With DFT (r2SCAN), we obtain for O vacancy with added Cl near the amorphous HfO₂/amorphous In₂O₃ interface (in the amorphous In₂O₃, 2.4 Å away from interface 1) (remark: one site in one model; one charge is only metastable; the glass itself may hold the carrier; includes a wider rearrangement of the stack; the same calculation in HSE06 missed its lab check) a +2/+1 CTL referenced to the VBM of amorphous In₂O₃ of -0.15 eV.